DFT results

CaO5V4 (I4/m, No. 87)
functional: DFT (r2SCAN)
E_f: -2.4 eV per atom

F3V (R-3c, No. 167)
functional: HSE06+D3
E_f: -3.3 eV per atom
experiment: formation enthalpy = -1297 kJ/mol (298.15 K)

Sr2IBrF2 (P4mm)
functional: r2SCAN+rVV10
E_f: -3.3 eV per atom

Li3Mn2NiP3 (P4/nmm)
functional: DFT (r2SCAN)
E_f: -0.7 eV per atom